DFT results

PET-OMAD-S (machine-learned potential) predicts that Mg substituting for In (site 3 of 4) in In4Ga2AlP7 (space group R3m) (1 in 12) has an energy of substitution of 0.01 eV.
PBEsol predicts that W substituting for Pu in PuSe (space group Fm-3m) (1 in 16) (remark: doubtful) has an energy of substitution of 5.50 eV.
OFR2 gives Zn at the Ga position (site 2 of 8) in ordered GaP₀.₆₂₅As₀.₃₇₅ (space group P3m1) (1 in 24) (remark: doubtful: it includes the strain energy of another functional's geometry) an energy of substitution of 0.79 eV.
PET-OMAD-S (machine-learned potential) predicts that Bi at the Hg position in ordered Hg₀.₂₅Zn₀.₇₅Te (space group Pmn2₁) (1 in 4) has an energy of substitution of 0.93 eV.
r2SCAN gives S at the P position in BaV₂P₂ (space group I4/mmm) (1 in 10) an energy of substitution of -0.81 eV.
PET-MAD-S 1.6 (machine-learned potential) predicts that Zn at the Mg position in Mg₂HfPd₉ (space group P4/mmm) (1 in 4) has an energy of substitution of 0.55 eV.
optPBE-vdW gives Zn at the Co position (6-fold site) in Ta₆Co₇ (space group R-3m) (1 in 28) (remark: doubtful: it includes the strain energy of another functional's geometry) an energy of substitution of 0.18 eV.
HSE06 predicts that V substituting for Ta in TaFeAs (space group Pnma) (1 in 8) has an energy of substitution of 0.26 eV.